(111) face of TiN with NH filling all positions of the missing next nitrogen layer, surface N atom (bonded to 3 Ti, and to Hf of the adsorbate; level with the adsorbate-free surface's top heavy atom) beside the adsorbed product of the step N-H* + Hf(NMe2)4 → N-Hf(NMe2)3* + HNMe2, coverage 1.08 per nm² | r²SCAN+rVV10 (remark: an idealized termination; the product may have lower forms) | minimum N–Ti bond length: 1.95 angstrom | maximum bond distance r_max(N–Ti): 2.02 angstrom | interatomic distance of the N-Hf bond (substrate to adsorbate): 2.20 angstrom